ordered Mg<sub>0.75</sub>Zn<sub>0.25</sub>O [P3m1], -2% uniaxial strain along [0001] by HSE -> calculated energy band gap 3.80 eV